Q: What does HSE give for the Na_Ta⁰ defect (site 2 of 2) in Ta3Sr2NaO9 (P-3m1, no. 164) (30-atom supercell, referenced to the pure elements) (remark: doubtful: it includes the strain energy of another functional's geometry)?
A: The defect formation enthalpy ΔHf is -0.38 eV.

Q: What does HSE give for the Li_Nb⁰ defect in trigonal LN (40-atom supercell, referenced to the pure elements) (remark: doubtful: it includes the strain energy of another functional's geometry)?
A: The defect formation enthalpy ΔHf is 13.16 eV.

Q: What does r²SCAN give for the V_Pt⁰ defect (12-fold site) in Pt3YP (I4mm, no. 107) (25-atom supercell, referenced to the pure elements)?
A: The defect formation enthalpy ΔHf is 1.80 eV.

Task: estimate the GGA-PBEsol result for the V_N⁰ defect in PtCrMo2N (P4/mmm, no. 123) (30-atom supercell, referenced to the pure elements).
Answer: defect formation enthalpy ΔHf 1.60 eV

Task: estimate the r²SCAN result for the V_Te⁰ defect (site 2 of 5) in Zn3HgCdTe5 (Cm, no. 8) (30-atom supercell, referenced to the pure elements) (remark: doubtful: the cell, or its vacuum, may be too small for this result).
Answer: defect formation enthalpy ΔHf 1.88 eV

Task: estimate the r2SCAN+D3(BJ) result for a neutral Hf vacancy (next to 3 S) in Hf3SSeTe4 (P3m1) (36-atom cell, from the pure elements) (remark: doubtful: the cell, or its vacuum, may be too small for this result).
Answer: defect formation enthalpy ΔHf 5.12 eV

Task: estimate the r2SCAN+rVV10 result for the F_i⁰ defect in MoV2TiO10 (P4, no. 75) (28-atom supercell, referenced to the pure elements) (remark: doubtful: it includes the strain energy of another functional's geometry).
Answer: defect formation enthalpy ΔHf -0.68 eV

Task: estimate the r²SCAN result for the Ge_Au⁰ defect (4-fold site) in Ga4Au3Ba2Ge (P-4m2, no. 115) (30-atom supercell, referenced to the pure elements).
Answer: defect formation enthalpy ΔHf 0.29 eV

Q: What does SevenNet-l3i5 (machine-learned potential) give for the Sn_Ag⁰ defect in SnAgMg (F-43m, no. 216) (24-atom supercell, referenced to the pure elements)?
A: The defect formation enthalpy ΔHf is 0.51 eV.

Q: What does GGA-PBEsol give for a neutral Si vacancy (next to 5 Si, 2 Ta and 3 W) in TaWSi4 (C2/m) (36-atom cell, from the pure elements)?
A: The defect formation enthalpy ΔHf is 3.17 eV.

Task: estimate the OFR2 result for the V_Al⁰ defect (site 2 of 3) in Al3CuTi2 (P3m1, no. 156) (24-atom supercell, referenced to the pure elements) (remark: doubtful: it includes the strain energy of another functional's geometry).
Answer: defect formation enthalpy ΔHf 1.24 eV

Task: estimate the LDA result for a neutral Sc vacancy (14-fold site) in Sc3RuPt2 (P4/mmm) (24-atom cell, from the pure elements) (remark: doubtful: it includes the strain energy of another functional's geometry).
Answer: defect formation enthalpy ΔHf 4.08 eV

Q: What does PET-OMat-S (machine-learned potential) give for the In_i⁰ defect in ordered In0.6Al0.4N (Imm2, no. 44) (30-atom supercell, referenced to the pure elements)?
A: The defect formation enthalpy ΔHf is 6.98 eV.

Task: estimate the GGA-PBEsol result for the V_Rb⁰ defect in NiRbC2N2Br (I4/mmm, no. 139) (28-atom supercell, referenced to the pure elements).
Answer: defect formation enthalpy ΔHf 3.48 eV

Task: estimate the GGA-PBEsol result for a neutral Al vacancy (site 2 of 5) in Ru2Co2PtAl5 (P4mm) (40-atom cell, from the pure elements).
Answer: defect formation enthalpy ΔHf 4.03 eV

Task: estimate the LDA result for the V_Pd⁰ defect (site 1 of 4) in Tl9Pd13 (P-3m1, no. 164) (44-site supercell, μ_Tl at the Tl-rich limit) (remark: doubtful: it includes the strain energy of another functional's geometry).
Answer: defect formation enthalpy ΔHf 0.98 eV